{"formula": "Ca adatom on a free-standing 1T-HfSe2 monolayer with a nearest-neighbour Se divacancy across the layer, one vacancy in the top and one in the bottom face", "xc": "rev-vdW-DF2 on r2SCAN+rVV10 geometries", "remark": "the same calculation in r2SCAN+rVV10 missed its lab check; may not be converged; the empty opening is metastable", "relative energy of the permeation transition state (reference: isolated atom) [eV]": -1.50, "transition-state energy for passing through the sheet, relative to an adatom on the pristine sheet [eV]": 1.73}
{"formula": "one V atom on a free-standing trigonal-prismatic (1H) MoTe2 monolayer missing one Te atom from its upper face", "xc": "rev-vdW-DF2 on r2SCAN+rVV10 geometries", "remark": "the same calculation in r2SCAN+rVV10 missed its lab check; the top is a crossing of two electronic states", "relative energy of the permeation transition state (reference: isolated atom) [eV]": -1.57, "transition-state energy for passing through the sheet, relative to an adatom on the pristine sheet [eV]": 0.45}